DFT results

Ge6SnTe8 [R-3], two-dimensional crystal, thickness 1 layer | HSE | electron affinity 4.88 eV
CsClF(110) slab [I4/mmm], 6.0 Å slab | r²SCAN | electron affinity 2.70 eV